Calculated properties

HSE12s predicts that Ir on the Rh site (Ir<sub>Rh</sub>) (9-fold site) in ZrRhSn (No. 190) (1 in 12) has a density of states within about 0.4 eV of the Fermi level of 0.282 states/eV per atom.
GGA-PBEsol predicts that S on the P site (S<sub>P</sub>) in Ba<sub>2</sub>P (No. 64) (1 in 8) has a density of states within about 0.4 eV of the Fermi level of 0.748 states/eV per atom.
HSE gives Zr<sub>5</sub>Cu<sub>2</sub>Al (No. 12) a density of states within about 0.4 eV of the Fermi level of 0.648 states/eV per atom.
r2SCAN+SOC predicts that neutral H at an interstitial site (H<sub>i</sub>) in MgHf<sub>12</sub>Al<sub>3</sub> (No. 123) (32-atom cell) has a density of states within about 0.4 eV of the Fermi level of 0.750 states/eV per atom.